First-principles data

| Crystal | Space group | Case | Method | Remark | Result |
|---|---|---|---|---|---|
| baddeleyite-type HfO2 | - | S–W defect pair (SO–WHf), charge 0, spin 1, on the O site with 3 Hf at a mean 2.08 Å, about C1 symmetry, nucleus: S with 1 W at 2.28 Å and 2 Hf at 2.39 to 2.53 Å, part of the defect, 2.28 Å from the atom with the most spin | HSE06 hybrid DFT | - | C_Q(³³S) 8.02 MHz; asymmetry parameter η 0.71; atomic spin population (Voronoi partitioning) 0.057 electrons; s-orbital spin population in the atom's PAW sphere -0.002 electrons; p-orbital spin population in the atom's PAW sphere -0.005 electrons; d-orbital spin population in the atom's PAW sphere 0.016 electrons |
| cubic diamond (C) | - | S substitutional (SC), charge -1, spin 1/2, about C2v symmetry, nucleus: S with 4 C at 1.71 to 1.80 Å, part of the defect and with the most spin | r2SCAN on HSE06 geometries | probably depends on the cell's size | C_Q(³³S) 12.7 MHz; atomic spin population (Voronoi partitioning) 0.265 electrons |
| beta-Ga2O3 | C2/m | Li on Ga's site next to S on O's site, charge -1, spin 1/2, on the Ga site with 4 O at a mean 1.84 Å and the O site with 3 Ga at a mean 1.91 Å, about Cs symmetry, nucleus: S with 2 Ga at 2.30 Å and 1 Li at 2.37 Å, part of the defect and with the most spin | PBEsol on HSE06 geometries | this charge is never the stable one | C_Q(³³S) -27.2 MHz; atomic spin population (Voronoi partitioning) 0.617 electrons |
| Al1 N1 | - | S–Zr defect pair (SN–ZrAl), charge -1, spin 1/2, about C1 symmetry, nucleus: S with 3 Al at 2.18 to 2.19 Å and 1 Zr at 2.42 Å, part of the defect, 2.42 Å from the atom with the most spin | DD-PBE0 on HSE06 geometries | the ground state is unsure | C_Q(³³S) 3.91 MHz; atomic spin population (Voronoi partitioning) 0.062 electrons |
| low quartz (SiO2) | - | Hf–S defect pair (HfSi–SO), charge +1, spin 1/2, about C1 symmetry, nucleus: S with 1 Si at 2.13 Å and 1 Hf at 2.74 Å, part of the defect and with the most spin | r2SCAN on HSE06 geometries | - | C_Q(³³S) -38.0 MHz; atomic spin population (Voronoi partitioning) 0.852 electrons |
| alpha-Al2O3 | R-3c | S atom occupying an O lattice site (SO), charge +1, spin 1/2, about C2 symmetry, nucleus: S with 4 Al at 2.13 to 2.28 Å, part of the defect and with the most spin | r2SCAN on HSE06 geometries | this charge is never the stable one | C_Q(³³S) -37.2 MHz; atomic spin population (Voronoi partitioning) 0.599 electrons |
| Si | - | Au–S defect pair (AuSi–SSi), charge +1, spin 1, about C3v symmetry, nucleus: S with 3 Si at 2.32 Å and 1 Au at 2.71 Å, part of the defect, 2.71 Å from the atom with the most spin | HSE06 hybrid DFT | the ground state is unsure | C_Q(³³S) 19.7 MHz; asymmetry parameter η 0.00; atomic spin population (Voronoi partitioning) 0.020 electrons; s-orbital spin population in the atom's PAW sphere -0.001 electrons; d-orbital spin population in the atom's PAW sphere 0.003 electrons |